Computed values

- vacant O site near the boundary between non-crystalline SiO2 and non-crystalline InGaZnO4, 1.6 Å into the amorphous SiO2 from interface 1, at a site bonded to 2 Si + 1 Zn: HSE06 (remark: one site in one model; shallow levels aren't counted) charge state stable throughout the band gap of amorphous InGaZnO4 2 e
- W substituting for Ga, with F added, near the a-Al2O3/a-InGaZnO4 interface, 2.4 Å into the amorphous InGaZnO4 from interface 1: r2SCAN (remark: one site in one model; shallow levels aren't counted; includes a wider rearrangement of the stack) charge state stable throughout the band gap of amorphous InGaZnO4 2 e